1. aminated monoclinic HfO2(001), with 3.8 bridging NH2 and 3.8 bridging OH per nm², recoil ejection of NH2 from the surface, whole NH2 group kicked along the outward surface normal, 2 N–Hf bonds to the surface, group's N atom 0.82 Å below the topmost atom, 1.06 nm² cell, 0 K: DFT-r2SCAN mean length of its N-Hf bonds to the surface (before the kick) 2.25 Å, mean N-H bond length within the group (before the kick) 1.02 Å, sum of Bader charges over the group's atoms prior to recoil -0.58 e, initial Bader charge of the N recoil atom -1.41 e, average net atomic charge (Bader) per Hf atom bonded to it before the recoil is applied 2.58 e